DFT results

ordered Sc0.125Al0.875N (space group Cm, No. 8), aluminum-site palladium, ordered compound, not a random alloy, Wyckoff site 2a, 4 × N at d_avg = 1.91 Å
functional: HSE06
nearest-neighbour Pd–N distance, charge state -1: 2.12 Å
Pd dopant offset from the lattice site at q = -1: 0.13 Å
nearest-neighbour Pd–N distance, charge state -2: 2.17 Å
Pd dopant offset from the lattice site at q = -2: 0.26 Å
nearest-neighbour Pd–N distance, charge state -3: 2.21 Å
Pd dopant offset from the lattice site at q = -3: 0.41 Å